Computed values

the pre-reaction complex of the gas-phase protonolysis MoOCl3 + HN(CH3)2 → MoO(N(CH3)2)Cl2 + HCl (doublet) was studied in PBE0-D3(BJ)//ωB97X-D3(BJ) (remark: not checked against measurements), where its enthalpy at 298 K relative to the separated reactants equals -148.1 kJ/mol.

An O atom (bonded to 3 In; 2.60 Å from the defect) at an O vacancy (charge +2; the missing O was bonded to 1 In and 2 Ga; nearest metals Ga at 2.1 Å, Ga at 2.2 Å, In at 2.8 Å, In at 3.4 Å and In at 3.5 Å) in amorphous In-Ga-Zn-O (In:Ga:Zn = 3:1:1) was studied in r²SCAN (remark: such values missed their lab check; a learned potential made the glass), where its quadrupole coupling C_Q of ¹⁷O equals 4.81 MHz and its field-gradient asymmetry η equals 0.41.

Within transition-state theory on HSE06-D3(BJ)//r²SCAN+rVV10 with a CCSD(T) cluster correction, the reaction N-H* + GaMe3 → N-GaMe2* + CH4 (first ligand exchange) on (101) surface of α-cristobalite SiO2 at a coverage of 4.9 NH2 nm⁻² (1.63 nm² cell) (remark: r2SCAN+rVV10 missed its lab check on barriers; the surface is metastable, as it has a lower form) is found to have a log10 of the rate of crossing the barrier in s⁻¹ (from the gas at 1 Torr, per free site, 200 °C) of -4.0, a log10 of the rate of crossing the barrier in s⁻¹ (from the gas at 1 Torr, per free site, 300 °C) of -3.3, a log10 of the rate of crossing the barrier in s⁻¹ (from the gas at 1 Torr, per free site, 400 °C) of -2.7, a log10 of the rate constant of crossing the barrier in s⁻¹ (from the adsorbed state, 100 °C) of -7.7, a log10 of the rate constant of crossing the barrier in s⁻¹ (from the adsorbed state, 200 °C) of -3.4 and a log10 of the rate constant of crossing the barrier in s⁻¹ (from the adsorbed state, 300 °C) of -0.6.

the dissociation of adsorbed CH3CH2I into CH2CH2I* and H* on Ru(0001) bearing 1.3 hexafluoroacetylacetonate per nm² (1.59 nm² cell, hfac: hexafluoroacetylacetonate) was studied in harmonic transition-state theory on optB88-vdW//rev-vdW-DF2 (remark: the same calculation in rev-vdW-DF2 missed its lab check on clean surfaces' barriers; any barrier to entering the layer is left out; may be too fast, as any rise to the separated fragments isn't counted; a reactant or product has no intact minimum; further bonds break past the saddle), where its log10 of the reaction probability per collision from the gas (300 °C, if the layer doesn't block it) equals 0.0.

The point defect N_i in m-ZrO2 (net spin 1 μB at charge 0 and 0 μB at charge -1, in a metastable form at charge 0) was studied in DD-r²SCAN (remark: one charge is never the lowest (negative U); such values missed their lab check), where its relaxation energy (charge 0, from the geometry of charge -1) equals 1.55 eV, its Huang Rhys factor (charge 0, from the geometry of charge -1) equals 43, its effective phonon energy (charge 0, along the 0/-1 configuration coordinate) equals 32 meV, its relaxation energy (charge -1, from the geometry of charge 0) equals 1.57 eV, its Huang Rhys factor (charge -1, from the geometry of charge 0) equals 36 and its effective phonon energy (charge -1, along the 0/-1 configuration coordinate) equals 39 meV.

Within PBEsol, HfO2 in the polar orthorhombic Pca2_1 structure with Mg replacing 3.12% of the cations and O vacancies on 1.56% (compensating) and 1.56% (uncompensated) of the O sites (stress-free, one quasi-random Hf31MgO62 cell, single domain, axis 1 the long one and 3 along the polarization as counted from fluorite) (remark: not checked against measurements) is found to have an elastic constant C44 of 83 GPa, an elastic constant C55 of 83 GPa and an elastic constant C66 of 120 GPa.

the reaction Al(EtCp)(CH3)* → Al(CH3)* + (EtCp)* on Al/Ru-terminated RuAl(110) was studied in rev-vdW-DF2 (remark: this method missed its lab check; an adsorbate's ring lies on the surface, and has nearly left its metal), where its activation barrier from the adsorbed reactant equals 0.07 eV.

Within LAK on r²SCAN geometries, an O atom (bonded to 2 Ga and 1 Zn; 3.30 Å from the defect) at interstitial H (charge +1; as a hydroxyl; nearest metals Ga at 2.5 Å, Ga at 2.6 Å, Ga at 2.7 Å, Zn at 2.9 Å and Ga at 2.9 Å) in amorphous Ga-Zn oxide (Ga:Zn = 2:1) (remark: such values missed their lab check; a learned potential made the glass; includes a lasting rearrangement of the glass) is found to have a quadrupole coupling C_Q of ¹⁷O of 4.83 MHz.

the reaction CH2CHCHCH2* → CH2CHCHCH* + H* on Hf/N-terminated HfN(100) was studied in RPBE//rev-vdW-DF2 (remark: not checked against measurements), where its reaction energy (each species adsorbed separately) equals 0.85 eV.

The point defect Y_Si in zincblende SiC (neutral, 1 unpaired electron) was studied in HSE06 (partly with r²SCAN force constants) + T-matrix and Boltzmann transport (remark: the same calculation in r2SCAN missed its lab check; leaves out scattering by the defect's spin or reorientation; may not be converged in the phonon mesh; from a small supercell, whose images affect the defect strongly), where its threshold defect concentration (lowering the lattice thermal conductivity at 300 K by 10%) equals 1.6e+18 cm⁻³ and its threshold defect concentration (lowering the lattice thermal conductivity at 300 K by 50%) equals 3.9e+19 cm⁻³.

Within rev-vdW-DF2, the band of the bend of OH bonded to In and Zn (the higher in wavenumber of 2 such; one mode per cell) at the reacting site before the step O-H* + AlMe3 → O-AlMe2* + CH4 on amorphous InGaZnO4 with 6.9 OH/nm² (1.2 nm² cell) (remark: such values missed their lab check in r2SCAN+rVV10; one small patch, and a learned potential made the glass) is found to have a harmonic wavenumber of 887 cm-1.

Within HSE06//r²SCAN+rVV10, a single aluminum adatom supported on monolayer ZrS2 in the 1T phase (remark: the same calculation in r2SCAN+rVV10 missed its lab check on barriers; the program warned about an electronic state; may depend on the cell and k-mesh) is found to have a hopping diffusion barrier in the easiest direction of 0.167 eV.

Within r²SCAN ΔSCF, the point defect Ag_Ga in 3C-GaP (charge -2, atom: Ga with 4 P at 2.30 to 2.38 Å, 3.8 Å from the defect) (remark: such values missed their lab check, which had only other elements; one k-point can split like atoms by about 0.3 eV) is found to have a core-level Ga 2p binding-energy shift (relative to the perfect crystal) of -0.69 eV, an initial-state part of the Ga 2p shift (relative to the perfect crystal) of -0.68 eV and a final-state (screening) part of the Ga 2p shift (relative to the perfect crystal) of -0.01 eV.

cubic SrTiO3 (Pm-3m) doped with Si on 12.5% of the Ti sites (2.1×10²¹ cm⁻³) (periodic array of neutral dopants, at the undoped r2SCAN lattice, no spin-orbit coupling) was studied in LAK on r²SCAN geometries (remark: the same calculation in HSE06 missed its lab check), where its calculated change in the band gap on doping (between the host-like band edges) equals -0.077 eV.

Within ωB97X-D3(BJ), the gas-phase abstraction MoH2(EtCp)2 + CH3 → MoH2(cyclo[C(CHCH3)CHCHCHCH])(EtCp) + CH4 is found to have a reaction entropy at 298 K and 1 bar of 1.6 J/(mol K) and a zero-point contribution to the reaction enthalpy of 1.9 kJ/mol.

Within ωB97M-V//ωB97X-D3(BJ), the protolytic ligand exchange Al(CH3CH(CH3)O)(CH3O)(CH3) + CH3OH → Al(CH3CH(CH3)O)(CH3O)2 + CH4 in the gas phase (remark: this method missed its lab check on activation energies) is found to have an activation enthalpy at 298 K (from separated reactants, singlet path) of -12.0 kJ/mol.

Within ωB97M-V/C-PCM//B3LYP-D4, HF-mediated Si–O bond scission in aqueous SiF3-OAl(OH)2(H2O) (a molecular model of aluminum silicate) (3 further explicit waters, etchant at 1 mol/L, associative path) (remark: this method missed its lab check; includes the metal's uptake of water; the metal may hold too few waters; forms with a further bridge, which can be much lower, were left out) is found to have a Gibbs energy of the reactant complex relative to the separated reactants (25 °C) of -22.0 kJ/mol, a Gibbs energy of the first transition state relative to the separated reactants (Si-F forms, 25 °C) of -4.8 kJ/mol, a Gibbs energy of the first intermediate relative to the separated reactants (adduct, 25 °C) of -30.1 kJ/mol, a Gibbs energy of the second transition state relative to the separated reactants (H transfer, 25 °C) of -3.7 kJ/mol, a Gibbs energy of the second intermediate relative to the separated reactants (adduct, 25 °C) of -10.8 kJ/mol and a Gibbs energy of the third transition state relative to the separated reactants (Si-O forms, 25 °C) of 10.6 kJ/mol.

the gas-phase protolysis Ti(N(CH3)2)4 + CH3CH(CH3)OH → Ti(CH3CH(CH3)O)(N(CH3)2)3 + HN(CH3)2 was studied in ωB97M-V//ωB97X-D3(BJ), where its Eckart tunneling factor at the highest transition state (100 °C) equals 1, its Eckart tunneling factor at the highest transition state (200 °C) equals 1, its Eckart tunneling factor at the highest transition state (300 °C) equals 1 and its Eckart tunneling factor at the highest transition state (400 °C) equals 1.

(La, V) co-doped monoclinic HfO2 (P21/c) with 6.25% La and 6.25% V on the cation sites (stress-free, one quasi-random Hf28La2V2O64 cell) was studied in r²SCAN+rVV10, where its monoclinic angle equals 98.3 degrees and its volume per cation site equals 35.04 Å³.

Within rev-vdW-DF2, Cl loss from SiH2Cl2* to give SiH2Cl* and Cl* on the Si-terminated (110) facet of Mo3Si already carrying 5.9 I adatoms per nm² (1.35 nm² cell) (remark: this method missed its lab check on clean surfaces' barriers; an adsorbed state may be short-lived; the saddle has no imaginary mode on a rigid slab; the layer rearranges into a higher form than its reference, and a lower one may exist; DFT didn't follow the whole path) is found to have an activation barrier from the adsorbed reactant of 1.85 eV.

Al on Ga's site next to Zn on Ga's site in β-Ga2O3 (C2/m) (charge +1, spin 1, on the Ga site with 4 O at a mean 1.84 Å and the Ga site with 6 O at a mean 2.00 Å, about C1 symmetry, nucleus: Al with 6 O at 1.87 to 1.99 Å, part of the defect, 1.97 Å from the atom with the most spin) was studied in PBEsol on HSE06 geometries, where its quadrupole coupling eQVzz/h of ²⁷Al equals 2.79 MHz and its net spin on the atom (in its Voronoi cell) equals -0.004 electrons.

An O atom (bonded to 1 In and 3 Zn; to 4 Zn without the defect; 3.83 Å from the defect) at an O vacancy holding one H (charge -1; as H on metal; the missing O was bonded to 3 In and 1 Zn; nearest metals Zn at 1.8 Å, In at 1.9 Å, Zn at 2.0 Å, In at 2.8 Å and In at 3.7 Å) in amorphous indium-zinc oxide (1:3 In:Zn) was studied in r²SCAN (remark: not checked against measurements; a learned potential made the glass; it may ionize in a larger cell; metals trap two of the electrons, and in HSE06 such forms are almost never as stable as charge +1; includes a lasting rearrangement of the glass; without the cell's charged background, about 0.2 eV higher per unit of positive charge; with the core hole its sign may differ), where its initial-state O 1s binding-energy shift (relative to its element's mean in the defect-free film) equals 0.10 eV and its initial-state O 1s binding-energy shift (relative to the same atom without the defect) equals 0.47 eV.

A C_O-Ti_In pair in c-In2O3 (charge +2, spin 1/2, on the In site with 6 O at a mean 2.19 Å, about C1 symmetry, nucleus: O with 1 C at 1.37 Å and 1 Ti at 2.00 Å, 1.37 Å from the atom with the most spin) was studied in PBEsol on HSE06 geometries, where its isotropic ¹⁷O hyperfine coupling a equals -8.01 MHz, its axial ¹⁷O hyperfine coupling b (A∥ = a + 2b) equals -28.0 MHz, its quadrupole coupling eQVzz/h of ¹⁷O equals -5.12 MHz and its net spin on the atom (in its Voronoi cell) equals 0.174 electrons.

the F_O defect in a-In-Ga-Zn-O with a cation ratio of In:Ga:Zn = 2:3:1 (at an O site originally bonded to Ga at 1.85 Å, Ga at 2.02 Å, In at 2.09 Å) was studied in DD-PBE0 (remark: a learned potential made the glass; not checked against measurements; one site in one model), where its Fermi level, counted upwards from the conduction band minimum, at which the ion takes two electrons and parts into a neutral O vacancy and a distant ion (charge +1) equals 0.08 eV.